Computed values

Task: estimate the r²SCAN+D4, averaged at 300 K result for trigonal Li₅CuI₆ [#157].
Answer: mean hole mass 11.04 mₑ

Task: estimate the r²SCAN, averaged at 300 K result for cubic perovskite barium metastannate.
Answer: mean hole mass 1.94 mₑ

Q: What does r²SCAN, averaged at 300 K give for tetragonal KCuSn₄Te₅ [#82]?
A: The mean hole mass is 0.27 mₑ.

Task: estimate the r²SCAN, averaged at 300 K result for monoclinic Na₂AgSbS₃ [#11].
Answer: mean hole mass 1.26 mₑ

Q: What does a calculation of effective masses (r²SCAN on HSE06+D3's structure, without spin-orbit coupling) give for orthorhombic Sb₂S₂BrCl [#31]?
A: The mean hole mass is 0.75 mₑ, the density-of-states mass of the electrons is 1.80 mₑ, the electron mass in the lightest direction in r2SCAN is 0.28 mₑ, the electron mass in the heaviest direction is 1.94 mₑ, the electrons' distance to the next band at their edge is 0.41 eV and the density-of-states mass of the holes is 1.16 mₑ.

Task: estimate the a calculation of effective masses (r²SCAN on HSE06's structure, without spin-orbit coupling) result for tetragonal CaTiN₂ [#129].
Answer: mean hole mass 0.59 mₑ, density-of-states mass of the electrons 1.12 mₑ, electron mass in the lightest direction 0.23 mₑ, electrons' distance to the next band at their edge 1.72 eV, density-of-states mass of the holes 1.26 mₑ and hole mass in the lightest direction 0.44 mₑ

Q: What does r²SCAN+rVV10, averaged at 300 K give for hexagonal CaIn₂P₂ [#194]?
A: The mean hole mass is 0.22 mₑ.

Q: What does r²SCAN+D4, averaged at 300 K give for 1T-zirconium disulphide [#164]?
A: The mean hole mass is 0.87 mₑ.

Task: estimate the a calculation of effective masses (r²SCAN on HSE06's structure, without spin-orbit coupling) result for Sr2MgTeO6 [I4/m].
Answer: mean hole mass 1.93 mₑ, density-of-states mass of the electrons 0.44 mₑ, electron mass in the lightest direction 0.42 mₑ, electron mass in the heaviest direction 0.47 mₑ, electrons' distance to the next band at their edge 2.52 eV and density-of-states mass of the holes 7.32 mₑ

Q: What does r²SCAN, averaged at 300 K give for trigonal In₄Nb₂O₇ [#164]?
A: The mean hole mass is 0.67 mₑ.

Q: What does r²SCAN+rVV10, averaged at 300 K give for BiMnTe2I [R3m]?
A: The mean hole mass is 1.27 mₑ.

Q: What does r²SCAN+rVV10, averaged at 300 K give for needle-like strontium hafnium selenide [#62]?
A: The mean hole mass is 0.44 mₑ.

Q: What does r²SCAN, averaged at 300 K give for tetragonal BaZnSnS₄ [#82]?
A: The mean hole mass is 1.79 mₑ.

Q: What does r²SCAN+rVV10, averaged at 300 K give for CdAlSbSe [Pmn21]?
A: The mean hole mass is 0.31 mₑ.

Task: estimate the a calculation of effective masses (r²SCAN on HSE06's structure, without spin-orbit coupling) result for GaSe [Pnnm].
Answer: mean hole mass 0.59 mₑ, density-of-states mass of the electrons 0.58 mₑ, electron mass in the lightest direction 0.20 mₑ, electron mass in the heaviest direction 0.70 mₑ, electrons' distance to the next band at their edge 0.93 eV and density-of-states mass of the holes 1.04 mₑ
In the lab, GaSe (hexagonal, P63/mmc) shows an electron mass of 1.6 m_e (along c). In the lab, GaSe (phase not stated) shows a hole mass of 0.5 m_e (density-of-states, approximate value, p-type, Hall constant).

Q: What does r²SCAN, averaged at 300 K give for triclinic HgPSe₂S [#2]?
A: The mean hole mass is 0.97 mₑ.